DFT results

| formula | space group | method | remark | result |
|---|---|---|---|---|
| H₆LaRh | R3̄m | SG4 | - | ε(0) 27.1 |
| AgAl₃Ti₄ | I4/mmm | HSE06 | - | electronic density of states near the Fermi level (within about 0.4 eV) 0.677 states/eV per atom; frequency of the highest optical mode at Γ in the computed cell 321.6 cm⁻¹; energy relative to the composition-weighted average of TiAl and TiAg in their P4/mmm forms -11.85 meV per atom |
| BrF₃N₄Th₄ | I4mm | EV93 | - | ε∞ (isotropic average) 5.253; zero-frequency electronic refractive index (directional average) 2.292; extraordinary minus ordinary refractive index -0.251 |
| Rh₂TaV₅ | P4̄m2 | PBEsol | without LO-TO splitting | maximum zone-center phonon frequency (no LO-TO splitting) 345 cm⁻¹ |